Simulation summary

anatase polymorph of TiO2 with 1 Ga and 1 Ta incorporated substitutionally at Ti sites for every 8 formula units, lowest arrangement found, stress-free, space group P-42m, the ideal anatase cell's axes a ≤ b / r²SCAN+rVV10 (remark: this method missed its lab check) / polar soft-mode frequency ω_SM along a 254 cm^-1 / polar soft-mode frequency ω_SM along b 254 cm^-1 / soft-mode frequency (E ∥ c) 326 cm^-1 / soft-mode fraction of the ionic dielectric tensor component ε_ion,aa 0.60 / b-axis soft-mode contribution normalized to the b-axis ionic dielectric constant 0.60 / soft-mode share of the c-axis lattice permittivity 0.55
low quartz (SiO2), silicon-site lead (Pb_Si), charge +1, spin 1/2, about C1 symmetry, nucleus: O with 2 Si at 1.59 to 1.64 Å, 2.49 Å from the atom with the most spin / HSE (remark: HSE06, which gave the structure, may spread the hole too far) / Fermi contact hyperfine coupling a_iso of ¹⁷O -4.27 MHz / b(¹⁷O) in A∥ = a + 2b -15.1 MHz / ¹⁷O NQCC -4.87 MHz / electric field gradient asymmetry parameter 0.52 / net spin within the atom's Voronoi cell 0.082 electrons / site-projected net spin of s character (PAW sphere) 0.001 electrons
reaction Si2* → 2 Si* on Ni/Si-terminated NiSi(111) / RPBE//rev-vdW-DF2 (remark: not checked against measurements; an adsorbate's atoms are at most weakly bonded to each other) / ΔE of reaction with adsorbates at infinite separation -0.52 eV
Al vacancy on Al/Lu-terminated C15 Al2Lu(110), ideal cut, lowest-energy termination / r²SCAN (remark: this method missed its lab check on pure metals' adatoms; its lowest form is Al vacancy plus Al on Lu's site plus Lu on Al's site; a lower path may exist; uses lower magnetic states in which it wasn't relaxed; a lower electronic state may exist; this ideal face wouldn't be stable in equilibrium) / diffusion barrier E_m perpendicular to [-110] 2.41 eV / activation energy for diffusion perpendicular to [-110] (formation + migration), stoichiometric crystal at 300 °C 3.19 eV / migration barrier across [-110] relative to the lowest metastable state on the path 2.32 eV